Calculated properties

r2SCAN+D3(BJ) run on orthorhombic ordered Ta₀.₂₅Nb₀.₇₅Se₂ (Imm2) finished: calculated band gap = 0.00 eV
DFT (LDA) run on tetragonal uranium dibismuthide (P4/nmm), (100) surface, thickness t = 4.4 Å (remark: not the ground state; doubtful: it includes the strain energy of another functional's geometry) finished: surface energy = 1.00 J/m2
PET-MAD-S 1.6+D3(BJ) (machine-learned potential) run on NaAlPo2 (I4/mcm) finished: elastic constant C44 = 13.38 GPa, Poisson's ratio (Hill average) = 0.301
DFT-PBEsol run on tetragonal Ca1 La2 Mg1 (P4/mmm), (110) surface, thickness t = 5.7 Å finished: surface energy = 0.68 J/m2
HSEsol run on tetragonal Al4 Au1 Sc5 (P4/mmm), (110) surface, thickness t = 4.8 Å finished: calculated band gap = 0.00 eV
DFT-HSE06 run on copper(II) niobate, slab cut parallel to the (100) plane, ≈11-Å-thick layer, indices in the ordered crystal's lattice basis (remark: not the ground state) finished: calculated band gap = 3.15 eV
MS0 run on damiaoite (PtIn₂) finished: density of states within about 0.4 eV of the Fermi level = 0.372 states/eV per atom
MACE-MPA-0 (machine-learned potential) run on rhombohedral Co1 La2 (R3̄m) finished: volume = 29.7 Å³/atom
DFT-PBEsol run on CsF2 (I4/mmm) finished: density of states within about 0.4 eV of the Fermi level = 0.486 states/eV per atom
SOGGA run on hexagonal Ca1 Hg1 O2 (P6₃/mmc), (112̄0) surface, thickness t = 3.6 Å finished: ionization potential = 5.40 eV
r2SCAN+D3(BJ)-ATM run on triclinic Ba1 Bi2 F12 (P1̄), oxygen replacing fluorine (site 4 of 6), 1 out of 24 finished: substitution energy = 3.34 eV
r2SCAN+D3(BJ)-ATM run on trigonal Hf4 Se8 Te2 Zr1 (P3m1), neutral antisite tellurium on the selenium sublattice (site 3 of 8), 45-atom host supercell finished: density of states within about 0.4 eV of the Fermi level = 0.167 states/eV per atom
HSEsol run on Mg2CuInS4 (I-42m) finished: electron effective mass = 0.22 m_e
DFT-r2SCAN run on cubic Al2 B1 Rh6 (Fm3̄m) finished: volume = 13.2 Å³/atom
DFT-r2SCAN run on tetragonal Bi2 Mg1 Ni2 Zr1 (I4̄2d) (remark: doubtful: the gap is so narrow that the bands may be inverted) finished: electron effective mass = 0.48 m_e
DFT-PBEsol run on CsCaMnCl6 (C2), (100) surface, 13.8 Å film finished: ionization potential = 6.36 eV